Calculated properties

gas-phase dissociative electron attachment e⁻ + Co(CO)2(NO)(NMe3) → Co(CO)(NO)(NMe3)⁻ + CO by r²SCAN-D4//ωB97X-D3(BJ) (remark: not checked against measurements) -> thermochemical threshold at 0 K 1.28 eV
gas-phase dissociative electron attachment e⁻ + Cu(MeCp)2 → Cu(MeCp)⁻ + MeCp by ωB97M-V//ωB97X-D3(BJ) (remark: not checked against measurements) -> thermochemical threshold at 0 K 1.25 eV
gas-phase dissociative electron attachment e⁻ + Te(NEt2)(OH) → Te(NEt2) + OH⁻ by B2GP-PLYP-D3(BJ)//ωB97X-D3(BJ) (remark: not checked against measurements) -> thermochemical threshold at 0 K 0.92 eV
the gas-phase dissociative ionization e⁻ + TeH(NEt2) → TeH + NEt2⁺ (rearranged) + 2 e⁻ by ωB97M-V//ωB97X-D3(BJ) (remark: not checked against measurements) -> thermochemical threshold at 0 K 6.67 eV
the gas-phase ion-pair formation e⁻ + La(NH2)(NMe2)2 → La(NH2)(NMe2)⁺ + NMe2⁻ + e⁻ by CCSD(T)//ωB97X-D3(BJ) (remark: not checked against measurements) -> thermochemical threshold at 0 K 7.70 eV
gas-phase dissociative ionization e⁻ + WCl5(NHtBu) → WCl5 + NHtBu⁺ (rearranged) + 2 e⁻ by r²SCAN-D4//ωB97X-D3(BJ) (remark: not checked against measurements) -> thermochemical threshold at 0 K 7.28 eV
gas-phase dissociative electron attachment e⁻ + PMe2(NiPr2) → PMe(NiPr2) + CH3⁻ by PBE0-D3(BJ)//ωB97X-D3(BJ) (remark: not checked against measurements) -> thermochemical threshold at 0 K 2.99 eV
the gas-phase dissociative electron attachment e⁻ + SnH3(hmds) → SnH2(hmds)⁻ + H, hmds: bis(trimethylsilyl)amido by r²SCAN-D4//ωB97X-D3(BJ) (remark: not checked against measurements) -> thermochemical threshold at 0 K 0.73 eV